First-principles data

[DFT-r2SCAN] scandium palladium germanide Sc3Pd2Ge4 [C2/m], aluminum-for-germanium substitution (Al(Ge)) (9-fold site), sublattice concentration 1/12: density of states N(E) averaged over approximately E_F ± 0.4 eV = 0.418 states/eV per atom
[DFT-PBEsol] molybdenum iridium oxide MoIrO6 [P4/mnc]: a = 5.309 angstrom, lattice parameter c = 7.511 angstrom
[mBEEF] KOsOCl4, calcium-for-potassium substitution (Ca(K)) in a sheet, sublattice concentration 1/4 (remark: doubtful): net μ_spin per cell = 1.662 Bohr magnetons
[rMS-RPBEl] niobium bismuth sulfide Nb9Bi2S16 [Cm], two dopants in close proximity (remark: doubtful: it includes the strain energy of another functional's geometry): energy of the pair relative to the two isolated defects = -0.087 eV
[DFT (LDA)] silver aluminum selenide (11-20) surface [R-3m], film 7.4 angstroms in thickness: ionization energy = 6.17 eV
[DFT-PBEsol] TaMoS3Se [Cm]: density of states N(E) averaged over approximately E_F ± 0.4 eV = 0.374 states/eV per atom
[vdW-DF-cx] YCuPbS3 [Pnma], Sn substituting for Pb, 1 in 8: theoretical largest E_g near the Fermi energy = 1.629 eV, theoretical electronic gap between occupied and empty levels = 1.629 eV
[DFT-PBEsol] Pd3Au3Cu2 intermetallic [Immm], (100) face, film 7.8 angstroms in thickness: density of states N(E) averaged over approximately E_F ± 0.2 eV = 0.501 states/eV per atom
[DFT-r2SCAN] Zr3Au intermetallic [P4/mmm]: density of states N(E) averaged over approximately E_F ± 0.4 eV = 0.791 states/eV per atom
[PET-OMat-S (machine-learned potential)] cobalt phosphosulfide [Pmn2_1]: E_f = -0.56 eV atom⁻¹
[DFT-PBEsol] Pb4SnS4Te (11-20) surface [R3m], film 8.5 angstroms in thickness (remark: doubtful: the cells may differ in a second way, such as a distortion that only some of them made, so their differences needn't come from the stated change): E_vac − E_CBM = 3.50 eV
[rev-vdW-DF2] Cu2HgGeS3Te (010) surface [Cm], film 4.0 angstroms in thickness (remark: doubtful: it includes the strain energy of another functional's geometry): E_surf = 0.48 J/m^2
[PET-MAD-S 1.6 (machine-learned potential)] Fr2Sb2As [Fmmm]: average volume per atom = 49.6 A^3/atom
[AM05] TiAg2 intermetallic [P6/mmm]: density of states N(E) averaged over approximately E_F ± 0.4 eV = 0.827 states/eV per atom
[DFT-PBEsol] Li2Cd2In2Te5Se [P1]: E_f = -0.55 eV atom⁻¹
[DFT-HSE06] Cu3AsSe4 [I-42m], rhodium-for-copper substitution (Rh(Cu)) (site 1 of 2), sublattice concentration 1/12: density of states N(E) averaged over approximately E_F ± 0.4 eV = 0.186 states/eV per atom